DFT results

1. non-crystalline SiSbTeS (atomic ratio Si:Sb:Te:S = 7:52:25:16): r2SCAN with HSE06's shift (remark: a learned potential made the glass; this method failed a lab check: Tauc gap, between like materials) calculated Tauc gap 0.488 eV
2. non-crystalline Si–Al–Ca–O (21.7 at.% Si, 9.9 at.% Al, 5.1 at.% Ca and 63.3 at.% O): r2SCAN with HSE06's shift (remark: a learned potential made the glass) calculated Tauc gap 6.65 eV, n at 633 nm 1.544
3. non-crystalline Ta–Si–O (23 at.% Ta, 6.5 at.% Si and 70.5 at.% O): r2SCAN with HSE06's shift (remark: a learned potential made the glass) calculated Tauc gap 4.82 eV, n at 633 nm 1.974
4. amorphous Zn50Si30Ge10W10 oxide: r2SCAN with HSE06's shift (remark: a learned potential made the glass) calculated Tauc gap 4.30 eV, n at 633 nm 1.790
5. amorphous B50Si50 oxide: r2SCAN with HSE06's shift (remark: a learned potential made the glass) calculated Tauc gap 8.16 eV, n at 633 nm 1.461
6. amorphous Si65Al35 oxynitride with 50% N: r2SCAN with HSE06's shift (remark: a learned potential made the glass) calculated Tauc gap 5.19 eV, n at 633 nm 1.827
7. amorphous Si48Al27Ca25 oxide: r2SCAN with HSE06's shift (remark: a learned potential made the glass) calculated Tauc gap 6.53 eV, n at 633 nm 1.576
8. non-crystalline Si–B–Mg–O–N (19.4 at.% Si, 10.9 at.% B, 10.1 at.% Mg, 47.6 at.% O and 11.9 at.% N): r2SCAN with HSE06's shift (remark: a learned potential made the glass) calculated Tauc gap 6.07 eV, n at 633 nm 1.609